Calculated properties

Calculations on an O atom (neighbours Zn at 2.00 Å (which has 4 O), Zn at 2.04 Å (4 O), In at 2.14 Å (5 O), In at 2.20 Å (4 O); 3.53 Å from the defect) at an O vacancy holding one H (charge 0; as H on metal; the missing O was bonded to 3 In and 1 Zn; nearest metals In at 1.8 Å, Zn at 2.2 Å, In at 2.5 Å, In at 2.7 Å and In at 2.8 Å) in InGaZnO4 (amorphous, low density, 5.53 g/cm³) with LAK on r2SCAN geometries (remark: not checked against measurements; a learned potential made the glass; it may ionize in a larger cell; this form is never the stable one in HSE06) yield an isotropic component of the ¹⁷O hyperfine tensor of -88.0 MHz, a smallest-magnitude principal value of the ¹⁷O hyperfine tensor of -75.0 MHz, an intermediate-magnitude principal value of the ¹⁷O hyperfine tensor of -75.0 MHz and an oxygen-17 principal hyperfine parameter A of largest magnitude of -114 MHz.

With PBE0-D3(BJ)/SMD//B3LYP-D4 with 12 explicit outer waters, we obtain for Hf(OH)4(H2O)2(aq) + H⁺ + NCS⁻ = Hf(NCS)(OH)3(H2O)2(aq) + H2O (ligand, in any protonation state: thiocyanate) (remark: not checked against measurements, and ωB97M-V/SMD's mean absolute error on binding constants is 1.8 log units) a log_10 K (25 °C) of 6.7.